Q: What does optB86b-vdW give for AlBNSb in P3m1?
A: The N(E) within ~0.4 eV of E$_{F}$ is 0.246 states/eV per atom.